{"formula": "TiTaNbC3", "sg": "I4mm", "case": "W substituting for Ta, 1 in 5", "xc": "DFT-PBE", "average DOS within approximately ±0.4 eV of the Fermi level [states/eV per atom]": 0.318}
{"formula": "Bi2O2IBr", "sg": "Pmn2_1, no. 31", "xc": "DFT-r2SCAN", "max. Γ phonon freq. (computed cell) [cm⁻¹]": 501.6, "mixing enthalpy with respect to Pnma BiOBr and Pnma BiOI [meV/atom]": 13.41}
{"formula": "Cd2Al5", "sg": "I4/mmm, no. 139", "case": "Ag(Cd) center, substituted fraction x = 1/10", "xc": "DFT-PBEsol", "average DOS within approximately ±0.4 eV of the Fermi level [states/eV per atom]": 0.374}
{"formula": "CaAl2Si2", "case": "(11-20) thin film, ~8 Å thick, outermost Ca replaced by Sr", "xc": "DFT-HSE06", "electron affinity [eV]": 2.92}
{"formula": "CdZnTe2", "sg": "P3m1, no. 156", "xc": "PET-MAD-S 1.6 (machine-learned potential)", "cell volume per atom [Å3/atom]": 31.8}
{"formula": "Bi2Sb2S3Te3", "sg": "Cm, no. 8", "case": "free-standing 2D crystal, 2-layer", "xc": "HSE06@PBE", "theoretical energy gap [eV]": 0.79}
{"formula": "Zn4SSe3", "sg": "R3m", "case": "(11-20) surface, 9.8 Å film", "xc": "SevenNet-l3i5+D3(BJ) (machine-learned potential)", "E_surf [J m-2]": 0.62}
{"formula": "Ca3Ag3P2As", "sg": "P31m, no. 157", "case": "neutral V(Ca) center, supercell size: 27 atoms, reference: pure elements", "xc": "DFT (LDA)", "remark": "doubtful: it includes the strain energy of another functional's geometry", "formation enthalpy [eV]": 4.09}